Computed values

When a Si substitutional on Y neighboring a Si substitutional on Y (SiY–SiY) in cubic yttrium oxide (charge +1, spin 1/2, on the Y site with 6 O at a mean 2.28 Å and the Y site with 6 O at a mean 2.28 Å, about C1 symmetry, nucleus: Y with 6 O at 2.17 to 2.56 Å, with the most spin) is calculated with HSE06 hybrid DFT (remark: hardly checked against measurements for such a metal; this charge is never the stable one; the orbital term is left out, and may be large; the isotropic part lacks core polarization), the isotropic part of the ⁸⁹Y hyperfine tensor is -106 MHz and the ⁸⁹Y uniaxial hyperfine constant (A∥ − a<sub>iso</sub>)/2 is -3.13 MHz.